Task: estimate the PBEsol ΔSCF on r2SCAN geometries result for B on N's site next to Mg on B's site in h-BN in P63/mmc (at the measured lattice, charge +1, atom: B with 2 N at 1.45 to 1.46 Å, 1.5 Å from the defect) (remark: such values missed their lab check, which had only other elements).
Answer: ΔEB(B 1s) relative to the perfect crystal -0.15 eV